Crystal	Space group	Method	Result
YCu4Zn	F-43m	r2SCAN	colour CIELAB (L*) 84; colour CIELAB (a*) 1; colour CIELAB (b*) 10; colour CIELAB (C*) 10
Y<sub>2</sub>SiO<sub>4</sub>S	Pbcm, No. 57	HSE06	calculated band gap 3.70 eV
TiV<sub>2</sub>O<sub>6</sub>	C2/m, No. 12	r2SCAN+U	formation energy -2.65 eV/atom
CrNp<sub>2</sub>Cl<sub>8</sub>	C2/m, No. 12	HSE06	calculated least direct gap 2.80 eV
C<sub>9</sub>H<sub>12</sub>Cu<sub>2</sub>N<sub>8</sub>O<sub>3</sub>	P-1, No. 2	r2SCAN+rVV10 shifted to the HSE06 gap	onset of direct absorption at 1 per μm 4.00 eV; calculated onset above band gap 0.06 eV; onset of direct absorption at 10 per μm 4.90 eV; direct absorption at 589 nm 0.00 per μm; efficiency of an ideal solar cell 0.5 μm thick by direct absorption 0.0 %
Er<sub>2</sub>NCl<sub>3</sub>	C2/m, No. 12	r2SCAN+rVV10	formation energy -2.55 eV/atom
Sc<sub>3</sub>Ru<sub>3</sub>GaGe<sub>2</sub>	P-62m, No. 189	r2SCAN	permittivity at 633 nm (ε1) 5.9; permittivity at 633 nm (ε2) 21
Cs<sub>3</sub>NaMnCl<sub>6</sub>	R-3c, No. 167	r2SCAN+U+rVV10	quadrupole coupling size (Na) 1.48 MHz; highest NQR line (Na) 0.740 MHz; field gradient Vzz (Mn) -0.79 ×10²¹ V/m²; field gradient's asymmetry (Mn) 0.00; quadrupole coupling size (Mn) 6.29 MHz; highest NQR line (Mn) 1.89 MHz
W<sub>2</sub>MoTe<sub>4</sub>Se<sub>2</sub>	P3m1, No. 156	r2SCAN+rVV10	electron density of states mass 1.1 m_e; effective density of conduction states at 300 K 3e+19 per cm³; distance to the next conduction band 0.70 eV; hole mass 0.83 m_e; hole density of states mass 1.5 m_e; effective density of valence states at 300 K 4.7e+19 per cm³
Hf<sub>2</sub>TaGa<sub>2</sub>	P4/mbm, No. 127	r2SCAN	resistivity times mean free path along worst axis 18.5 ×10⁻¹⁶ Ω m²
Hf4ZnC2P	P-6m2	r2SCAN	formation energy -0.91 eV/atom
Tm<sub>2</sub>Pd<sub>2</sub>In	P4/mbm, No. 127	r2SCAN	interband ε2 (3 eV) 10; interband ε2 (5 eV) 6.4
CeInGa<sub>2</sub>I<sub>6</sub>	R3, No. 146	r2SCAN+U	hole mass (in the ab plane) 0.64 m_e; hole mass (along c) 1.8 m_e
La<sub>4</sub>NiIr	C2/m, No. 12	r2SCAN	elastic constant (C46) 5.2 GPa
A15 Nb<sub>3</sub>Pt	Pm-3n, No. 223	r2SCAN	interband ε2 (3 eV) 19; interband ε2 (5 eV) 12
Y<sub>2</sub>NiTiO<sub>6</sub>	R3, No. 146	r2SCAN+U shifted to the HSE06 gap	refractive index at long wavelengths 2.10; electronic permittivity 4.42; refractive index at 589 nm 2.15; birefringence at long wavelengths 0.050; birefringence at 589 nm 0.053; Abbe number 29